At the PBEsol+SOC level, trigonal ordered CuS$_{0.5}$Se$_{0.5}$ in P3m1 ([0001] axis strained uniaxially by +0.75%) shows a density of states within about 0.4 eV of the Fermi energy of 0.350 states/eV per atom.